Simulation summary

HSE06 gives the (010) surface of CdHg2S2Se (Cmc21) (10.9 Å film) a mean distance to the closest neighbouring atom of 2.513 Å, a z$_{max}$ − z$_{min}$ of the slab's atomic positions of 9.161 Å and a minimum nearest-neighbour distance of 2.413 Å.
MACE-MPA-0 (machine-learned potential) gives Ni substituting for Al in Ag9Al2Sn (P4/mmm) (1 in 4) a substitution energy of 0.9 eV.
N12-SX gives the (100) surface of Ba2HfS2Se2 (I4/mmm) (12.3 Å film) a computed E$_{gap}$ of 1.5 eV.
optB86b-vdW predicts that a (100) slab of tetragonal SrScPt$_{2}$Zn (I-4m2, No. 119) (t$_{film}$ = 10.4 Å) has a workfunction of 3.7 eV.
PBEsol predicts that Mg substituting for Fe ($\mathrm{Mg_{Fe}}$) in rhombohedral LiLa$_{2}$FeO$_{6}$ (R-3, No. 148) (1 of 4 replaced) (remark: not the ground state) has a total spin moment per cell of 6.075 Bohr magnetons and a maximum local spin moment of 2.193 Bohr magnetons.
PBEsol gives the (001) surface of La2PdAs (Cmcm) (8.7 Å film) a specific surface energy of 1.2 J/m^2.
r2SCAN gives a (101) slab of tetragonal Zr$_{4}$NiCu (P4/mcc, No. 124) (t$_{film}$ = 6.0 Å) a specific surface energy of 1.8 J/m^2.
PBEsol predicts that a (100) slab of tetragonal LaPdCuSn$_{2}$ (P4/nmm, No. 129) (t$_{film}$ = 4.5 Å) has a N(E) within ~0.2 eV of E$_{F}$ of 0.755 states/eV per atom.
DD-RSH-CAM gives Cu substituting for W ($\mathrm{Cu_{W}}$) in tetragonal barium tungstate (dopant: Cu, 12.5%) (remark: doubtful) a computed widest band gap in the vicinity of the Fermi level of 5.345 eV.
rev-vdW-DF2 gives a nanosheet of orthorhombic MoReS$_{4}$ (Pmmn, No. 59) (number of layers: 1) a cleaving energy of 0.4 J/m^2.
rVV10 predicts that a (10-10) slab of rhombohedral Rb$_{2}$CdSnCl$_{6}$ (R-3, No. 148) (t$_{film}$ = 8.7 Å) has a CBM depth below vacuum of 3.7 eV.
HISS gives rhombohedral ordered Mg$_{0.5}$Cd$_{0.5}$S (R3m, No. 160) a computed min. direct gap of 3.256 eV.